Calculated properties

r²SCAN ΔSCF on r²SCAN+rVV10 geometries predicts that a Cl atom (in Cl3Si; bonded to Si; Cl-Si 2.03 Å; one of 4 alike) of the adsorbed product of the step Si2Cl6 → SiCl3* + SiCl3* (SiCl3 = trichlorosilyl) on clean (110) surface of InP (surface coverage 0.68 nm⁻²) (remark: its lab check passed, but had no case like this; the product may have lower forms) has a core-level Cl 2p3/2 binding energy (from the vacuum level of the adsorbate-free surface, calibrated to one measured line) of 205.11 eV.
r²SCAN ΔSCF on r²SCAN+rVV10 geometries predicts that a Cl atom (bonded to Si; Cl-Si 2.13 Å) of intact adsorbed SiCl4 on Si(100)-(2×1) slab with one NH2 at the same end of every dimer in a row and one H at the opposite end (surface coverage 0.85 nm⁻²) (remark: its lab check passed, but had no case like this) has a core-level Cl 2p3/2 binding energy (from the vacuum level of the adsorbate-free surface, calibrated to one measured line) of 203.16 eV.
PBEsol ΔSCF on r²SCAN+rVV10 geometries gives a Cl atom (bonded to Al, and to W of the surface) of intact adsorbed AlMe2Cl on clean W(110) surface (surface coverage 0.88 nm⁻²) (remark: its lab check passed, but had no case like this; at best metastable, as a reacted form is lower) a core-level Cl 2p3/2 binding energy (from the Fermi level, calibrated to one measured line) of 199.00 eV.
PBEsol ΔSCF on r²SCAN+rVV10 geometries predicts that a Cl atom (bonded to Ga, and to Si of the surface) of intact adsorbed GaCl3 on clean NiSi(010) (Pnma setting, b the shortest axis) (surface coverage 0.89 nm⁻²) (remark: its lab check passed, but had no case like this; the thin slab distorts; the surface is metastable, as it has a lower form; partly dissociated, with a bond stretched by over 18%; at best metastable, as a reacted form is lower) has a core-level Cl 2p3/2 binding energy (from the Fermi level, calibrated to one measured line) of 199.14 eV.
PBEsol ΔSCF on r²SCAN+rVV10 geometries gives a Cl atom (bonded to Si, and to Zr of the surface; one of 2 alike) of intact adsorbed SiCl4 on monoclinic ZrO2(-111) hydroxylated to 4.5 bridged OH groups/nm² (surface coverage 0.75 nm⁻²) (remark: its lab check passed, but had no case like this; partly dissociated, with a bond stretched by over 18%; a bond of the surface opens) a core-level Cl 2p3/2 binding energy (from the vacuum level of the adsorbate-free surface, calibrated to one measured line) of 203.31 eV.
PBEsol ΔSCF on r²SCAN+rVV10 geometries gives a Cl atom (in Cl5Si2; bonded to Si; accepting an H bond from O) of the adsorbed product of the step O-H* + Si2Cl6 → O-Si(SiCl3)Cl2* + HCl (SiCl3 = trichlorosilyl) on OH-terminated β-Ga2O3(010) with 5.8 terminal and 5.8 bridging hydroxyls per nm² (surface coverage 0.73 nm⁻²) (remark: its lab check passed, but had no case like this; the product may have lower forms) a core-level Cl 2p3/2 binding energy (from the vacuum level of the adsorbate-free surface, calibrated to one measured line) of 203.35 eV.
r²SCAN ΔSCF on r²SCAN+rVV10 geometries predicts that a Cl atom (in AlCl2; bonded to Al) of the adsorbed product of the step AlCl3 → AlCl2* + Cl* on clean Ta(110) surface (surface coverage 0.81 nm⁻²) (remark: its lab check passed, but had no case like this; the product may have lower forms; a charge-transfer final state, so the main line may lie higher) has a core-level Cl 2p3/2 binding energy (from the Fermi level, calibrated to one measured line) of 198.74 eV.
PBEsol ΔSCF on r²SCAN+rVV10 geometries gives a Cl atom (in Cl5Si2; bonded to Si) of the adsorbed product of the step O-H* + Si2Cl6 → O-Si(SiCl3)Cl2* + HCl (SiCl3 = trichlorosilyl) on hydroxylated (0001) surface of hexagonal La2O3 with 10.0 OH groups per nm² (surface coverage 0.83 nm⁻²) (remark: its lab check passed, but had no case like this; one of several forms of this termination; the surface is metastable, as it has a lower form; the product may have lower forms; a little less sure, as it converged slowly) a core-level Cl 2p3/2 binding energy (from the vacuum level of the adsorbate-free surface, calibrated to one measured line) of 201.93 eV.
PBEsol ΔSCF on r²SCAN+rVV10 geometries gives a Cl atom (in Cl2OW; bonded to W, and to Si and Co of the surface) of reacted WOCl4 (split into Cl2OW (on Co and Si), Cl (on Si) and Cl (on Co and Si)) on clean CoSi2(111) surface with Si–Co–Si trilayer termination (surface coverage 0.91 nm⁻²) (remark: its lab check passed, but had no case like this; other products may be lower) a core-level Cl 2p3/2 binding energy (from the Fermi level, calibrated to one measured line) of 199.21 eV.
r²SCAN ΔSCF on r²SCAN+rVV10 geometries predicts that a Cl atom (in Cl3Ti; bonded to Ti) of the adsorbed product of the step TiCl4 → TiCl3* + Cl* on clean Al(111) surface (surface coverage 0.91 nm⁻²) (remark: its lab check passed, but had no case like this; the product may have lower forms) has a core-level Cl 2p3/2 binding energy (from the Fermi level, calibrated to one measured line) of 198.35 eV.
PBEsol ΔSCF on r²SCAN+rVV10 geometries gives a Cl atom (bonded to Ti, and to Ge of the surface) of intact adsorbed TiCl4 on bare (100)-oriented germanium surface with asymmetric dimers in a primitive (2×2) pattern (surface coverage 0.78 nm⁻²) (remark: its lab check passed, but had no case like this) a core-level Cl 2p3/2 binding energy (from the vacuum level of the adsorbate-free surface, calibrated to one measured line) of 203.77 eV.
r²SCAN ΔSCF on r²SCAN+rVV10 geometries gives a Cl atom (bonded to Zn of the surface; accepting an H bond from O) of reacted SiHCl3 (split into Cl2HSi (on O) and Cl (on Zn)) on hydroxylated wurtzite ZnO(0001), with 5.6 bridging OH per nm² (coverage 0.92 per nm²) (remark: its lab check passed, but had no case like this; the slab has an unscreened polarization field; the slab's own field lowers the top's lines by roughly 0.2 eV against the substrate's; other products may be lower) a core-level Cl 2p3/2 binding energy (from the vacuum level of the adsorbate-free surface, calibrated to one measured line) of 201.28 eV.
RPBE ΔSCF on r²SCAN+rVV10 geometries gives a Cl atom (bonded to Nb, and to 2 Ru of the surface) of intact adsorbed NbCl5 on Ru(0001) with one hcp-bound O atom per four top-layer Ru atoms (2×2 periodicity) (surface coverage 0.99 nm⁻²) (remark: its lab check passed, but had no case like this) a core-level Cl 2p3/2 binding energy (from the Fermi level, calibrated to one measured line) of 198.79 eV.
HSE06 ΔSCF on r²SCAN+rVV10 geometries gives a Cl atom (in Cl2HSi; bonded to Si; Cl-Si 2.11 Å) of reacted SiHCl3 (split into Cl2HSi (on O) and Cl (on In)) on bare bixbyite In2O3(111) (coverage 0.56 per nm²) (remark: its lab check passed, but had no case like this; other products may be lower) a core-level Cl 2p3/2 binding energy (from the vacuum level of the adsorbate-free surface, calibrated to one measured line) of 205.77 eV.
PBEsol ΔSCF on r²SCAN+rVV10 geometries gives a Cl atom (bonded to Hf) of intact adsorbed HfCl4 on clean anatase TiO2(101) surface (surface coverage 0.86 nm⁻²) (remark: its lab check passed, but had no case like this) a core-level Cl 2p3/2 binding energy (from the vacuum level of the adsorbate-free surface, calibrated to one measured line) of 203.51 eV.
r²SCAN ΔSCF on r²SCAN+rVV10 geometries gives a Cl atom (in Cl3Hf; bonded to Hf; Cl-Hf 2.29 Å) of the adsorbed product of the step HfCl4 → HfCl3* + Cl* on clean (110) surface of InAs (surface coverage 0.64 nm⁻²) (remark: its lab check passed, but had no case like this; the product may have lower forms) a core-level Cl 2p3/2 binding energy (from the vacuum level of the adsorbate-free surface, calibrated to one measured line) of 204.54 eV.
HSE06 ΔSCF on r²SCAN+rVV10 geometries predicts that a Cl atom (in Cl2HSi; bonded to Si, and to Cu of the surface) of reacted SiHCl3 (split into Cl2HSi (on Cu and O) and Cl (on Cu)) on clean (111) surface of Cu2O (surface coverage 0.81 nm⁻²) (remark: its lab check passed, but had no case like this; another termination may be more stable; the surface is metastable, as it has a lower form; includes a rearrangement of the slab; other products may be lower) has a core-level Cl 2p3/2 binding energy (from the vacuum level of the adsorbate-free surface, calibrated to one measured line) of 205.75 eV.
r²SCAN ΔSCF on r²SCAN+rVV10 geometries predicts that a Cl atom (bonded to Ta; Cl-Ta 2.32 Å; one of 4 alike) of intact adsorbed TaCl5 on (101) face of alpha-cristobalite (SiO2) bearing 4.9 fluorine atoms per square nanometer (surface coverage 0.61 nm⁻²) (remark: its lab check passed, but had no case like this) has a core-level Cl 2p3/2 binding energy (from the vacuum level of the adsorbate-free surface, calibrated to one measured line) of 205.07 eV.
PBEsol ΔSCF on r²SCAN+rVV10 geometries gives a Cl atom (in AlCl2; bonded to Al) of the adsorbed product of the step AlCl3 → AlCl2* + Cl* on clean Cu(111) surface (surface coverage 1.14 nm⁻²) (remark: its lab check passed, but had no case like this; the product may have lower forms) a core-level Cl 2p3/2 binding energy (from the Fermi level, calibrated to one measured line) of 198.62 eV.
HSE06 ΔSCF on r²SCAN+rVV10 geometries gives a Cl atom (bonded to Hf of the surface) of reacted HCl (split into Cl (on Hf) and H (on O)) on fluorinated monoclinic HfO2(001) surface with 7.6 bridging F atoms per nm² (surface coverage 0.95 nm⁻²) (remark: its lab check passed, but had no case like this; one of several forms of this termination; the surface is metastable, as it has a lower form; other products may be lower) a core-level Cl 2p3/2 binding energy (from the vacuum level of the adsorbate-free surface, calibrated to one measured line) of 203.70 eV.
r²SCAN ΔSCF on r²SCAN+rVV10 geometries gives a Cl atom (bonded to W, and to 3 Mo of the surface) of intact adsorbed WCl5 on O-covered Mo(110) (0.50 ML, threefold sites, 2×1) (surface coverage 0.89 nm⁻²) (remark: its lab check passed, but had no case like this; partly dissociated, with a bond stretched by over 18%; at best metastable, as a reacted form is lower) a core-level Cl 2p3/2 binding energy (from the Fermi level, calibrated to one measured line) of 199.11 eV.
PBEsol ΔSCF on r²SCAN+rVV10 geometries predicts that a Cl atom (in Cl4Ta; bonded to Ta, and to Rh of the surface; one of 3 alike) of the adsorbed product of the step TaCl5 → TaCl4* + Cl* on clean Rh(111) surface (surface coverage 1.01 nm⁻²) (remark: its lab check passed, but had no case like this; the product may have lower forms) has a core-level Cl 2p3/2 binding energy (from the Fermi level, calibrated to one measured line) of 198.62 eV.
PBEsol ΔSCF on r²SCAN+rVV10 geometries predicts that a Cl atom (in Cl5Si2; bonded to Si; one of 5 alike) of reacted Si2Cl6 (split into Cl5Si2 (on As) and Cl (on Ga)) on bare GaAs(110) (coverage 0.74 per nm²) (remark: its lab check passed, but had no case like this; other products may be lower) has a core-level Cl 2p3/2 binding energy (from the vacuum level of the adsorbate-free surface, calibrated to one measured line) of 205.09 eV.
RPBE ΔSCF on r²SCAN+rVV10 geometries predicts that a Cl atom (bonded to 3 Co of the surface) of the adsorbed product of the step MoO2Cl2 → MoO2Cl* + Cl* on clean Co(0001) surface (surface coverage 1.19 nm⁻²) (remark: its lab check passed, but had no case like this; the product may have lower forms) has a core-level Cl 2p3/2 binding energy (from the Fermi level, calibrated to one measured line) of 198.68 eV.
PBEsol ΔSCF on r²SCAN+rVV10 geometries gives a Cl atom (in ClH2Si; bonded to Si, and to Al of the surface) of reacted SiH2Cl2 (split into ClH2Si (on Al and F) and Cl (on Al)) on (0001) surface of AlN with three fluorine atoms for every four outermost aluminum atoms (surface coverage 1.00 nm⁻²) (remark: its lab check passed, but had no case like this; the slab has an unscreened polarization field; the slab's own field lowers the top's lines by roughly 0.55 eV against the substrate's; other products may be lower) a core-level Cl 2p3/2 binding energy (from the vacuum level of the adsorbate-free surface, calibrated to one measured line) of 207.04 eV.
RPBE ΔSCF on r²SCAN+rVV10 geometries gives a Cl atom (bonded to Mo, and to Ir of the surface; Cl-Mo 2.54 Å, Cl-surface Ir 2.41 Å) of intact adsorbed MoOCl4 on Ir(111)-(2×2) with 0.25 ML of O in fcc sites (surface coverage 0.98 nm⁻²) (remark: its lab check passed, but had no case like this; at best metastable, as a reacted form is lower) a core-level Cl 2p3/2 binding energy (from the Fermi level, calibrated to one measured line) of 198.20 eV.
RPBE ΔSCF on r²SCAN+rVV10 geometries predicts that a Cl atom (bonded to W, and to Ti of the surface; Cl-W 2.41 Å, Cl-surface Ti 2.43 Å; one of 2 alike) of intact adsorbed WOCl4 on clean (100) surface of TiN (surface coverage 0.86 nm⁻²) (remark: its lab check passed, but had no case like this) has a core-level Cl 2p3/2 binding energy (from the Fermi level, calibrated to one measured line) of 199.33 eV.
r²SCAN ΔSCF on r²SCAN+rVV10 geometries gives a Cl atom (bonded to Hf, and to Si of the surface; one of 2 alike) of intact adsorbed HfCl4 on bare Si0.5Ge0.5(100), with buckled dimers (p(2×2)) (coverage 0.82 per nm²) (remark: its lab check passed, but had no case like this; one random arrangement of the alloy) a core-level Cl 2p3/2 binding energy (from the vacuum level of the adsorbate-free surface, calibrated to one measured line) of 204.74 eV.
r²SCAN ΔSCF on r²SCAN+rVV10 geometries gives a Cl atom (in Cl3Hf; bonded to Hf, and to Y of the surface; one of 2 alike) of reacted HfCl4 (split into Cl3Hf (on O and Y) and Cl (on Y)) on adsorbate-free Y2O3(111) in the bixbyite structure (surface coverage 0.52 nm⁻²) (remark: its lab check passed, but had no case like this; other products may be lower) a core-level Cl 2p3/2 binding energy (from the vacuum level of the adsorbate-free surface, calibrated to one measured line) of 202.87 eV.
RPBE ΔSCF on r²SCAN+rVV10 geometries predicts that a Cl atom (bonded to 3 Ti of the surface) of the adsorbed product of the step WCl5 → WCl4* + Cl* on clean Ti(0001) surface (surface coverage 0.84 nm⁻²) (remark: its lab check passed, but had no case like this; the product may have lower forms) has a core-level Cl 2p3/2 binding energy (from the Fermi level, calibrated to one measured line) of 199.66 eV.
PBEsol ΔSCF on r²SCAN+rVV10 geometries gives a Cl atom (bonded to Cl, and to Ga of the surface) of intact adsorbed Cl2 on bare In0.5Ga0.5As(110) (coverage 0.69 per nm²) (remark: its lab check passed, but had no case like this; the alloy is an ordered stand-in; at best metastable, as a reacted form is lower; less sure, as electrons probably drifted into a level that the hole pulls down) a core-level Cl 2p3/2 binding energy (from the vacuum level of the adsorbate-free surface, calibrated to one measured line) of 203.74 eV.